N2H4 on Cp-precovered Rh(111) (1.3 Cp/nm²), simulation cell of 1.57 nm² in the surface plane; rev-vdW-DF2 (remark: this method missed its lab check on clean surfaces; the clean surface's cell may differ in width); coverage-induced change in adsorption energy from the clean surface (positive if weaker): 0.27 eV
HCHO adsorbed on Mo(110) precovered with 2.3 acac per nm², 1.75 nm² cell, acac: acetylacetonate; optB88-vdW//rev-vdW-DF2 (remark: the same calculation in rev-vdW-DF2 missed its lab check on clean surfaces; the layer has a lower arrangement that the search missed; the clean surface's cell may differ in width); coverage-induced change in adsorption energy from the clean surface (positive if weaker): 0.54 eV
RuO4 on the (10-15) surface of ruthenium precovered with 14.8 hydrogen atoms per nm², simulation cell of 1.35 nm² in the surface plane; optB88-vdW//rev-vdW-DF2 (remark: the same calculation in rev-vdW-DF2 missed its lab check on clean surfaces; the layer rearranges into a higher form than its reference, and a lower one may exist; it may split as it lands; the layer has a lower arrangement that the search missed); coverage-induced change in adsorption energy from the clean surface (positive if weaker): 2.15 eV